First-principles data

bare NiSi(010), in the setting Pnma, whose b is the shortest axis, surface Ni atom (bonded to 4 Si, and to N and Ta of the adsorbate; 0.4 Å above the adsorbate-free surface's top heavy atom) beside reacted Ta(NMe2)5 (split into C8H24N4Ta (on Ni and Si) and C2H6N (on Ni and Si)), coverage 0.44 per nm² / r2SCAN ΔSCF on r2SCAN+rVV10 geometries (remark: its lab check passed, but had no case like this; the thin slab distorts; the surface is metastable, as it has a lower form; its calibration, in a metal, may not carry over; other products may be lower) / Ni 2p3/2 core-level binding energy relative to E_F (calibrated against one experimental peak): 853.18 eV